Compound, Space group, Theory, Result
CoRh3, #221, r2SCAN, reflectance (λ = 450 nm) 74 %; reflectance (λ = 550 nm) 74 %; reflectance (λ = 633 nm) 76 %; reflectance (λ = 650 nm) 77 %
Fr3Mn2O8, R-3m, r²SCAN+U, Drude plasma frequency 0.51 eV; rms electron group velocity at EF 0.61 ×10⁵ m/s; bulk resistivity × electron mean free path 127 ×10⁻¹⁶ Ω m²; lowest plasma frequency ωp 0.49 eV; largest principal value of ωp 0.55 eV; ρλ product along the best axis 103 ×10⁻¹⁶ Ω m²